DFT results

1. Br in place of one Si atom 5.1 Å below the Si-terminated PtSi(011) surface, axes b < a < c: r2SCAN+rVV10 on rescaled rev-vdW-DF2 geometries (remark: the same calculation in rev-vdW-DF2 missed its lab check on pure metals) substitution energy (Br taken from gaseous HBr minus ½ H2, Si returned to solid Si) 3.46 eV
2. Gd- and Nb-codoped o-ZrO2 (Pca2₁), Gd at 6.25% and Nb at 6.25% of the cation sublattice, stress-free, one quasi-random Zr28Gd2Nb2O64 cell, uniform polarization reversal through the tetragonal structure: r2SCAN+rVV10 (remark: 4f levels left out) volume per cation site (at the transition state) 34.32 Å³, calculated band gap (at the transition state) 3.75 eV
3. m-HfO2(001) with 7.6 bridging OH nm⁻², after Br substitution of 7.6 OH nm⁻², removal of one surface atom as HfBr4(g), 1.05 nm² cell: HSE06//r2SCAN+rVV10 (remark: not checked against measurements; an upper bound) removal energy (at the easiest site found, with any ligands taken from the surface) 0.57 eV
4. acetylacetone (enol) adsorbed on bare W(110), coverage 0.88 per nm², intact: RPA@PBEsol//r2SCAN+rVV10 (remark: not checked against measurements; the RPA's k-mesh may be too coarse) adsorption energy (negative if bound) -2.45 eV
5. gas-phase reaction TiCl3(NSi2H6)⁻ → TiCl3⁻ + NSi2H6: ωB97M-V//ωB97X-D3(BJ) (remark: not checked against measurements) dissociation energy at 0 K 4.13 eV
6. EtSH adsorbed on fluorinated anatase TiO2(101), with 5.2 terminal F and 5.2 bridging F per nm², coverage 0.86 per nm², intact: r2SCAN+rVV10 (remark: the gap nearly closes, so it's sensitive to the cell and method) shortest nonbonded distance from adsorbate H to surface Ti 3.53 Å
7. gas-phase dissociative electron attachment e⁻ + ZnMe(NEtMe) → Zn(NEtMe)⁻ + CH3: B2GP-PLYP-D3(BJ)//ωB97X-D3(BJ) (remark: not checked against measurements) thermochemical threshold energy at 0 K 1.88 eV
8. Rh(MeCp)(chd) adsorbed on Rh(111), chd: 1,3-cyclohexadiene: rev-vdW-DF2 shortest bond from adsorbate C to surface Rh 2.23 Å, longest Rh-C bond length within the adsorbate 2.38 Å, longest C-C bond length within the adsorbate 1.54 Å
9. gaseous Mo(NMe2)2, name: bis(dimethylamido)molybdenum: binary-encounter-Bethe (BEB) theory on Hartree-Fock orbitals with an ωB97M-V threshold (remark: not checked against measurements; Hartree-Fock's electronic state may differ from DFT's) total electron-impact ionization cross section at 8 eV 0.274 Å², total electron-impact ionization cross section at 10 eV 0.901 Å², total electron-impact ionization cross section at 12 eV 1.97 Å², total electron-impact ionization cross section at 15 eV 3.99 Å², total electron-impact ionization cross section at 20 eV 8.36 Å², total electron-impact ionization cross section at 30 eV 14.7 Å²
10. surface reaction SiH2CH3(a) → SiHCH3(a) + H(a) on the Si termination of TiSi(210) (unit cell axes b < c < a): rev-vdW-DF2 (remark: not checked against measurements) reaction energy (each species adsorbed separately) 0.13 eV
11. HfO2/SiO2 on a (110)-oriented silicon substrate, mean line of the regular O atoms inside the amorphous HfO2 in a stack: r2SCAN ΔSCF on HSE06 geometries (remark: one small model of the interface; includes this model's interface dipole) core-level O 1s binding-energy shift (relative to the mean line inside the amorphous SiO2 on the channel's upper face) -1.76 eV
12. Si, Fe_i-Zn_Si complex, charge -1, spin 3/2, about C3v symmetry, nucleus: Si with 4 Si at 2.34 to 2.36 Å, 4.8 Å from the atom with the most spin, mean of 3 alike: HSE06 net spin on the atom (in its Voronoi cell) 0.004 electrons, net s spin on the atom (in its PAW sphere) -0.001 electrons, net p spin on the atom (in its PAW sphere) 0.002 electrons
13. atomic Cl adsorbed on Si-terminated C49-TiSi2(021) (axes a < c < b): rev-vdW-DF2 zero-point energy change on adsorption 0.03 eV, net Bader charge on the adsorbate -0.72 e, work function change on adsorption (one adsorbate per 1.36 nm²) -0.06 eV, highest harmonic wavenumber of the adsorbate 281 cm-1
14. clean Ru(0001), reaction Hf(NMe2)4 → Hf(NMe2)3* + NMe2* (Hf(NMe2)4 = tetrakis(dimethylamido)hafnium) at a full inhibitor layer of chlorotrimethylsilane (bound by SiMe3Cl → SiC3H8Cl* + ½ H2; 1.9 per nm²), 1.57 nm² cell: r2SCAN+rVV10 (remark: not checked against measurements; an unconfirmed saddle; other bonds change too; the inhibitors move aside, over an unknown barrier) transition-state energy (relative to the separated reactants) -1.77 eV, shift of the transition-state energy by the inhibitor (inhibited less uninhibited surface, each at its best site) 1.43 eV
15. F on O's site in amorphous In-Zn oxide (In:Zn = 1:2), at an O site originally bonded to Zn at 1.96 Å, Zn at 2.03 Å, In at 2.06 Å, In at 2.46 Å: DD-PBE0 (remark: a learned potential made the glass; not checked against measurements; one site in one model) transition level below conduction band (+1/-1) -0.45 eV
16. amorphous As2Se3, reaction As-As + H2O → As-OH + H-As of one molecule with one As-As bond, at one 2.52 Å bond picked for a low transition state, with the attacked As bonded to 2 Se and 1 As, and the leaving As to 2 Se and 1 As at angles of 86° and 96° to the bond: rev-vdW-DF2 on r2SCAN+rVV10 geometries (remark: barely checked against measurements; a learned potential made the glass; other bonds change too; probably about 0.2 eV too low, to judge by coupled cluster on molecules; the highest of 2 saddles) activation barrier (from the molecule's lowest state beside the bond) 0.70 eV
17. gas-phase DEA pathway from NFCl2 to Cl plus a NFCl⁻ ion consisting of weakly bound subunits: PBE0-D3(BJ)//ωB97X-D3(BJ) (remark: not checked against measurements; a ground state's spin is unsure) thermochemical threshold energy at 0 K -0.17 eV
18. C6H6 adsorbed on Si-terminated tetragonal MoSi2(112): r2SCAN+rVV10//rev-vdW-DF2 (remark: the same calculation in rev-vdW-DF2 missed its lab check on binding energies) harmonic free energy of adsorption at 10 Pa (200 °C) 0.34 eV, harmonic free energy of adsorption at 10 Pa (300 °C) 0.60 eV, harmonic free energy of adsorption at 10 Pa (400 °C) 0.86 eV
19. InGaZnO4 (amorphous), O atom (bonded to 1 Ga and 3 Zn; 3.56 Å from the defect) at an O vacancy (charge +2; the missing O was bonded to 1 In, 1 Ga and 1 Zn; nearest metals In at 2.2 Å, Ga at 2.4 Å, Zn at 2.7 Å, Zn at 2.8 Å and In at 3.2 Å): r2SCAN (remark: such values missed their lab check; a learned potential made the glass) quadrupole coupling C_Q of ¹⁷O 3.22 MHz, field-gradient asymmetry η 0.62
20. a free-standing (001) film of 6 cation layers cut from polar orthorhombic (Pca21) Hf0.5Zr0.5O2, polar axis c, Hf and Zr in alternate planes, with 1 H2O taken up on each face per 26 Å² cell, faces named by its polarization as cut: r2SCAN+rVV10 (remark: not checked against measurements; the film left that phase as it relaxed, and what it became depends on the search) excess energy per surface area (mean of both faces, relative to the crystal and free H2O at 0 K) 0.728 J/m², energy relative to the bulk monoclinic (P21/c) phase and free H2O at 0 K 239.6 meV per cation
21. a-In–Ga–Zn–O with cation ratio In:Ga:Zn = 3:1:1, O atom (bonded to 3 In and 1 Ga; 2.60 Å from the defect) at an O vacancy holding one H (charge -1; as H on metal; the missing O was bonded to 3 In and 1 Ga; nearest metals Ga at 1.4 Å, In at 2.0 Å, In at 2.5 Å, In at 3.6 Å and Ga at 3.9 Å): r2SCAN (remark: such values missed their lab check; a learned potential made the glass; metals trap two of the electrons, and in HSE06 such forms are almost never as stable as charge +1) quadrupole coupling C_Q of ¹⁷O -2.78 MHz, field-gradient asymmetry η 0.45
22. gas-phase reaction Ru(dmbd)(CO)2 + Si(NH2)(OSiH3)3 → RuH(NHSi(OSiH3)3)(dmbd)(CO)2, second reactant: a molecular model of an amino group on oxide; surface modeled: silicon oxynitride; dmbd: 2,3-dimethylbutadiene: ωB97M-V//ωB97X-D3(BJ) Eckart tunneling factor at the highest transition state (100 °C) 2.3, Eckart tunneling factor at the highest transition state (200 °C) 1.7, Eckart tunneling factor at the highest transition state (300 °C) 1.4, Eckart tunneling factor at the highest transition state (400 °C) 1.3
23. the aqueous cleavage of the Si-Si bond of SiF3-SiH3 (a cluster model of silicon) by F⁻, 3 further explicit waters, etchant at 1 mol/L, associative path: ωB97M-V/SMD//B3LYP-D4 (remark: this method missed its lab check) Gibbs energy barrier at 25 °C (largest rise from the reactants or any minimum reached first) 74.4 kJ/mol, log10 of the Eyring rate per bond in s⁻¹ (25 °C, 1 mol/L of etchant) -0.2, log10 of the second-order Eyring rate constant per bond in L mol⁻¹ s⁻¹ (25 °C, dilute limit) 3.8
24. amorphous oxide of In and Zn in the atomic ratio 2:1, In atom (bonded to 5 O; 3.75 Å from the defect) at interstitial H (charge -1; as H on metal; nearest metals In at 1.9 Å, In at 2.1 Å, In at 3.6 Å, In at 3.7 Å and In at 3.8 Å): HSE06 on r2SCAN geometries (remark: such values missed their lab check, which had only other elements; a learned potential made the glass; usually not the lowest form at this charge) quadrupole coupling C_Q of ¹¹⁵In -312 MHz
25. gas-phase dissociative electron attachment e⁻ + TiCpH3 → TiH3⁻ + Cp: PBE0-D3(BJ)//ωB97X-D3(BJ) (remark: not checked against measurements) thermochemical threshold energy at 0 K 2.69 eV
26. polar orthorhombic (Pca21) Hf0.5Zr0.5O2 with Y on 6.25% of the cation sites, Gd on 6.25% of the cation sites and compensating vacancies on 3.12% of the O sites, stress-free, one quasi-random Hf14Zr14Y2Gd2O62 cell, single domain, axis 1 the long one and 3 along the polarization as counted from fluorite: HSE06 (remark: not checked against measurements) elastic constant C11 315 GPa, elastic constant C22 381 GPa, elastic constant C33 385 GPa, elastic constant C23 130 GPa, elastic constant C13 101 GPa, elastic constant C12 133 GPa
27. Pt on Se's site in free-standing monolayer 2H-MoSe2: r2SCAN+rVV10 most stable charge with Fermi level in mid gap 0.00 e
28. MoBr2(CO)2 → MoBr(CO)2 + Br (gas phase): r2SCAN-D4//ωB97X-D3(BJ) (remark: not checked against measurements; a ground state's spin is unsure) bond dissociation energy at 0 K 3.66 eV
29. reaction IrCl(CO)3(g) + 1/4 [AlH(CH3)2]2(g) → Ir(s) + 1/2 Al(CH3)Cl2(g) + 3 CO(g) + 1/2 CH4(g): rev-vdW-DF2 (remark: this method missed its lab check, putting depositions too far uphill) electronic reaction energy 0.66 eV, reaction free energy with each gas at 1 bar (200 °C) -1.23 eV, reaction free energy with each gas at 1 bar (300 °C) -1.60 eV, reaction free energy with each gas at 1 bar (400 °C) -1.96 eV
30. cubic C (Fd-3m), in shear on (111) along [-1-12], other stresses relaxed: PBEsol true shear stress (at 1.4% shear strain) 7.02 GPa, true shear stress (at 3.5% shear strain) 17.9 GPa, true shear stress (at 7% shear strain) 36.5 GPa, true shear stress (at 10.5% shear strain) 55.4 GPa, true shear stress (at 14% shear strain) 74.4 GPa, true shear stress (at 17.5% shear strain) 92.9 GPa
31. tetragonal TiAl3 (I4/mmm), vacancy-mediated migration of Pd, on Al's site, paired with a vacancy of Al: r2SCAN (remark: this method missed its lab check) activation energy of diffusion at a fixed vacancy concentration 1.07 eV
32. elementary step HCO* → CH* + O* on O-covered Mo(110) with 10.7 preadsorbed O atoms per nm², 1.12 nm² cell: harmonic transition-state theory on r2SCAN+rVV10//rev-vdW-DF2 (remark: the same calculation in rev-vdW-DF2 missed its lab check on clean surfaces' barriers; the layer has a lower arrangement that the search missed; the barrier may be far too high, as the path may not begin at the reactant's lowest pose) log10 of the forward rate constant in s⁻¹ (200 °C) -2.0, log10 of the forward rate constant in s⁻¹ (300 °C) 0.6, log10 of the forward rate constant in s⁻¹ (400 °C) 2.4, log10 of the backward rate constant in s⁻¹ (300 °C, per site at unit coverages) -11.9